HSE gives the (110) surface of Ca3CuN2O in P4/mmm (4.9 Å film) an average DOS within approximately ±0.2 eV of the Fermi level of 0.532 states/eV per atom. vdW-DF2 gives the (110) CsClF surface in I4/mmm, no. 139 (film thickness 9.0 Å) an electron affinity of 2.9 eV.